Within r2SCAN, NbS (niobium sulfide) [P-6m2, hexagonal] is found to have a ρ(300 K) of 18.6 μΩ-cm. intermetallic Zr5TaIr2 [P-4m2, tetragonal] (keeping the Ti5TaIr2 lattice) was studied in PBEsol, where its ρ(300 K) equals 29.3 μΩ-cm. LaCu3 [R-3m] (on the lattice of SrCu3) was studied in PBEsol, where its ρ(300 K) equals 38.2 μΩ-cm. Sc2SbSe [R3m, rhombohedral] was studied in r2SCAN, where its ρ(300 K) equals 78.3 μΩ-cm. Within r2SCAN, rocksalt TaC [Fm-3m, cubic] (uniaxial strain ∥ [110]: +1.5%) (remark: doubtful) is found to have a ρ(300 K) of 21.0 μΩ-cm. In the lab, unstrained TaC (NaCl type, Fm-3m) shows a resistivity of 30 μΩ cm. LaNiCuZn [R3m] was studied in PBEsol, where its ρ(300 K) equals 30.8 μΩ-cm. Ta2SiB [P63/mmc, hexagonal] (keeping the Ta2GaB lattice) was studied in PBEsol, where its ρ(300 K) equals 13.8 μΩ-cm. Within r2SCAN, W2MoC3 (tungsten molybdenum carbide) [Cm, monoclinic] is found to have a ρ(300 K) of 11.1 μΩ-cm. Within r2SCAN, intermetallic NbW4Mo [P3m1, trigonal] is found to have a ρ(300 K) of 4.5 μΩ-cm. Within r2SCAN, Mg2Si [P4/nmm] is found to have a ρ(300 K) of 42.5 μΩ-cm. Within PBEsol, ZrTiC2 [P4/mmm] is found to have a ρ(300 K) of 20.7 μΩ-cm. Within r2SCAN, TaNbCN [Pmm2, orthorhombic] is found to have a ρ(300 K) of 26.6 μΩ-cm. Within r2SCAN, intermetallic TaHfWMo [P4mm, tetragonal] (keeping the TaNbWMo lattice) is found to have a ρ(300 K) of 12.9 μΩ-cm. Within PBEsol, Li3Te (lithium telluride) [Pm-3m, cubic] is found to have a ρ(300 K) of 14.2 μΩ-cm. CuO [P42/mmc] was studied in r2SCAN, where its ρ(300 K) equals 36.0 μΩ-cm. intermetallic HfZrZnAg [P4mm, tetragonal] (keeping the HfZrAuAg lattice) was studied in PBEsol, where its ρ(300 K) equals 25.5 μΩ-cm. Within PBEsol, intermetallic Hf2ZrCu [P4/mmm, tetragonal] is found to have a ρ(300 K) of 41.1 μΩ-cm. Within PBEsol, intermetallic PtAl3 [P-3m1, trigonal] (keeping the CuAl3 lattice) is found to have a ρ(300 K) of 7.3 μΩ-cm. W4Nb2C3Si3 [P3m1, trigonal] was studied in r2SCAN, where its ρ(300 K) equals 106.1 μΩ-cm. HfNb2TaN4 (hafnium niobium tantalum nitride) [P3m1, trigonal] was studied in r2SCAN, where its ρ(300 K) equals 37.8 μΩ-cm. Within r2SCAN, B2 YCd [Pm-3m, cubic] is found to have a ρ(300 K) of 27.7 μΩ-cm. Ir (uniaxial strain ∥ [111]: -2.25%) was studied in PBEsol, where its ρ(300 K) equals 4.2 μΩ-cm. In the lab, unstrained Ir (Fm-3m) shows a resistivity of 5.3 μΩ cm (293 K). Ti4C2PS [P-6m2, hexagonal] was studied in r2SCAN, where its ρ(300 K) equals 25.8 μΩ-cm. Within PBEsol, LuTiGe (lutetium titanium germanide) [P4/nmm, tetragonal] is found to have a ρ(300 K) of 47.3 μΩ-cm. V3W [Fm-3m] was studied in PBEsol, where its ρ(300 K) equals 12.2 μΩ-cm. intermetallic LaCuGa2Al [I-4m2, tetragonal] (keeping the LaAgGa2Al lattice) was studied in PBEsol, where its ρ(300 K) equals 24.5 μΩ-cm. Within PBEsol, intermetallic Pd2Au [Immm, orthorhombic] is found to have a ρ(300 K) of 6.9 μΩ-cm. NbWSbP [Imm2, orthorhombic] (keeping the NbWAsP lattice) was studied in r2SCAN, where its ρ(300 K) equals 19.1 μΩ-cm. intermetallic BaSrGa2Sn2 [P4mm, tetragonal] was studied in PBEsol, where its ρ(300 K) equals 71.0 μΩ-cm. HfSi (hafnium silicide) [Cmcm, orthorhombic] was studied in PBEsol, where its ρ(300 K) equals 11.2 μΩ-cm. Sc2ZrZnCu2Al3 [Amm2, orthorhombic] was studied in PBEsol, where its ρ(300 K) equals 114.5 μΩ-cm. intermetallic MgZrGa2 [P4/mmm, tetragonal] was studied in r2SCAN, where its ρ(300 K) equals 9.1 μΩ-cm.